Computed values

Within r²SCAN, the (10-10) surface of W2Co3Ni3 (R32) (5.8 Å film) is found to have an electronic density of states near the Fermi level (within about 0.2 eV) of 0.782 states/eV per atom, a near-E_F spin polarization of -21.55 % and a maximum local spin moment of 1.987 Bohr magnetons.
Within PET-OMat-S (machine-learned potential), a neutral Cu vacancy (site 3 of 5) in LaCu10In (Pmmm) (24-atom cell, from the pure elements) is found to have a formation energy of 0.68 eV.